4H-SiC (space group P63mc), Be on C's site, 4H polytype, quasi-cubic (k) C site, charge +4, Be relaxed off the site, like an interstitial beside a vacancy by r²SCAN => interatomic distance between Be and the 6th nearest of the silicon atoms neighboring it or its starting position 2.40 Å, Be–Si bond-stretching force constant (6th closest Si atom among the neighbours of Be and of its original site) 2.6 eV/Å², interatomic distance between Be and the 7th nearest of the silicon atoms neighboring it or its starting position 4.00 Å, Be–Si bond-stretching force constant (7th closest Si atom among the neighbours of Be and of its original site) 1.1 eV/Å²